We ran HISS on a Hg-for-Ti substitution (Hg_Ti) in tetragonal SrTiO3 (spin-polarized, total moment 0 μB at charge state +2 and 1 μB at charge state +1) (remark: one charge is never the lowest (negative U); depends on the cell's size; may include a distortion of the host itself; such values missed their lab check) and found that its energy released on relaxing charge state +2 from the equilibrium geometry of charge state +1 to its own is 1.26 eV, its Huang–Rhys factor on the q = +2 potential energy surface, starting from the q = +1 structure is 22, its effective phonon frequency ħΩ for charge state +2 in the +2/+1 configuration coordinate diagram is 51 meV, its energy released on relaxing charge state +1 from the equilibrium geometry of charge state +2 to its own is 1.42 eV, its Huang–Rhys factor on the q = +1 potential energy surface, starting from the q = +2 structure is 24 and its effective phonon frequency ħΩ for charge state +1 in the +2/+1 configuration coordinate diagram is 54 meV.
We ran HSE06-D3(BJ)//r2SCAN+rVV10 with a CCSD(T) cluster correction on the etch step (*O)3Si(NH2) + HF(g) + HF(g) → (*O)2SiF(NH2) + *OH + HF(g) (HF breaking the Si-O back bond, with a second HF as the proton's relay) on α-cristobalite SiO2(101) with 4.9 NH2 per 100 Å² (periodic slab with a lateral area of 1.63 nm²) (remark: not checked against measurements; a better way to the gas may need less; the surface is metastable, as it has a lower form) and found that its E_des of the gaseous product is 0.56 eV.